1. C18H12CuS12 (P-1): r2SCAN+D3(BJ) lattice constant a 6.364 Å, lattice constant b 7.268 Å, lattice constant c 12.03 Å, density 2.098 g/cm³, mean distance to the nearest neighbour 1.372 Å
2. GeSi2O6 (C222), -1.6% equibiaxial strain in (001): r2SCAN (remark: doubtful) hole mass (harmonic mean over directions) 2.495 m_e
3. PtAuIn3 (P2/m): BLYP (remark: doubtful: it includes the strain energy of another functional's geometry) formation energy -0.22 eV/atom
4. Rb2MnBr4 (Fmmm), +2% strain along [001], no Poisson relaxation: optPBE-vdW net magnetic moment 0.00 μB/atom
5. Na2CdBr4 (Cmmm): PBEsol shear modulus (Hill average) 9.05 GPa, Young's modulus (Hill average) 22.69 GPa, median energy of the optical transitions 7.777 eV, Poisson's ratio (Hill average) 0.254, longitudinal speed of sound in a polycrystal 2.646 km/s
6. C3H9Br2IS (C2/c), at 2 GPa: r2SCAN+SOC theoretical band gap 2.33 eV
7. Ge4SiC (P3m1), -3% equibiaxial strain in (0001): GFN1-xTB (tight binding) volume 18.8 Å³/atom
8. TlHCl2 (P21/m): BEEF-vdW (remark: doubtful: it relaxed to a cell whose proportions differ from the given one's by over 8%) lowest optical phonon at the zone centre (negative if imaginary) 20.03 cm⁻¹
9. Pd3In7 (Im-3m), +2.4% strain along [001], no Poisson relaxation: PBEsol energy relative to the unstrained cell 5.208 meV/atom, uniaxial stress, positive in tension 3.330 GPa
10. Sc9Al3SO2 (P-3m1), on the lattice of Y9Al3SO2: r2SCAN density of states within about 0.4 eV of the Fermi level 0.973 states/eV per atom
11. Pt8Zr (I4/mmm): SG4 formation energy -0.51 eV/atom
12. CoNiInSb (Pmma): MACE-MPA-0 (machine-learned potential) shear modulus (Hill average) 36.19 GPa, Young's modulus (Hill average) 97.30 GPa, Poisson's ratio (Hill average) 0.344, longitudinal speed of sound in a polycrystal 4.253 km/s, transverse speed of sound in a polycrystal 2.074 km/s, elastic Debye temperature 267.3 K
13. TaIr3 (I4/mmm): r2SCAN density of states within about 0.2 eV of the Fermi level 0.513 states/eV per atom, shear modulus (Hill average) 209.8 GPa, Young's modulus (Hill average) 523.6 GPa, elastic constant C11 545.1 GPa, elastic constant C12 256.9 GPa, elastic constant C13 233.6 GPa
14. SbInO3 (Pnma), +2.4% shear, axes [010] and [001]: PBEsol theoretical smallest direct gap 1.837 eV
15. Y2Sn (P4/nmm): r2SCAN volume 29.2 Å³/atom
16. Sc3Cu2Li (P4/mmm), on the lattice of Sc3Cu2Zn: PET-OMAD-S (machine-learned potential) shear modulus (Hill average) 32.46 GPa, Young's modulus (Hill average) 84.06 GPa, elastic constant C11 105.5 GPa, elastic constant C12 63.06 GPa, elastic constant C13 52.89 GPa, elastic constant C33 77.95 GPa
17. Pb2Si5C (P3m1): vdW-DF-cx density of states within about 0.2 eV of the Fermi level 0.303 states/eV per atom
18. CoAu5 (P4/mmm): EAM (force field) lowest optical phonon at the zone centre (negative if imaginary) 43.50 cm⁻¹
19. TaNiCo4 (F-43m): PBEsol+DMFT largest lasting moment of a d shell in the paramagnet 0.451 μB, largest instantaneous moment of a d shell 1.492 μB, mass enhancement of the quasiparticles 1.774
20. Y3NiCd2 (P-3m1), on the lattice of Y3PtCd2: PBEsol+DMFT largest lasting moment of a d shell in the paramagnet 0.133 μB, largest instantaneous moment of a d shell 1.028 μB, mass enhancement of the quasiparticles 1.128
21. Ba3Bi2O7 (I4/mmm), +3% biaxial strain in (001), no Poisson relaxation: PBEsol density of states within about 0.4 eV of the Fermi level 0.155 states/eV per atom, energy relative to the unstrained cell 20.43 meV/atom, mean in-plane stress, positive in tension 6.032 GPa
22. TaPt5 (P-62m), on the lattice of TaAu5: BEEF-vdW density of states within about 0.2 eV of the Fermi level 0.978 states/eV per atom
23. Cd2HgO3 (Imm2): MACE-MPA-0 (machine-learned potential) bulk modulus 87 GPa
24. WSiC2 (R3m): r2SCAN theoretical band gap 0.00 eV